Computed values

r2SCAN run on NdCoSi3 in I4mm finished: E_form = -0.61 eV atom⁻¹
PBEsol run on CeTaC2 in Pnma finished: E_form = -0.45 eV atom⁻¹
r2SCAN+rVV10 run on rock-salt CeP, spin polarization neglected finished: E_form = -1.65 eV atom⁻¹
r2SCAN run on CaScGe2 in Pmmn finished: E_form = -0.77 eV atom⁻¹
r2SCAN run on LaSBr in P21/c finished: E_form = -2.45 eV atom⁻¹
r2SCAN run on RaBaCuSi in Pmmn finished: E_form = -0.23 eV atom⁻¹
HSE06 run on RbSn2Te2Cl in Pmn21 finished: E_form = -0.84 eV atom⁻¹
PBE run on CaIrAl in Pnma finished: E_form = -0.67 eV atom⁻¹
r2SCAN run on SmOs2Si2 in I4/mmm finished: E_form = -0.78 eV atom⁻¹
r2SCAN+D4 run on AuOF in C2/c finished: E_form = -0.61 eV atom⁻¹
r2SCAN run on BaPbGaF7 in C2/m finished: E_form = -3.19 eV atom⁻¹
HSE06 run on rock-salt BaO finished: E_form = -2.56 eV atom⁻¹; vs experimental value: formation enthalpy -553.5 kJ/mol (NaCl type, 298 K)
r2SCAN+rVV10 run on LiAgF6 in P-31c finished: E_form = -1.44 eV atom⁻¹
r2SCAN run on KSr2Br5 in I4/mcm finished: E_form = -2.30 eV atom⁻¹
r2SCAN run on U2RuC2 in I4/mmm finished: E_form = -0.33 eV atom⁻¹
r2SCAN+rVV10 run on BaSrHgTe3 in Pnma finished: E_form = -1.39 eV atom⁻¹